Simulation summary

Task: estimate the HSE06 hybrid DFT result for Sr<sub>C</sub> in 4H-CSi [P6<sub>3</sub>mc, hexagonal] (site 2a, first coordination shell 4 × Si, average site–Si distance 1.89 Å).
Answer: distance from the Sr atom to its nearest neighbour, Si (charge +1) 2.53 Å, displacement of the Sr atom from the lattice site (charge +1) 0.90 Å, distance from the Sr atom to its nearest neighbour, C (charge -1) 2.51 Å and displacement of the Sr atom from the lattice site (charge -1) 0.89 Å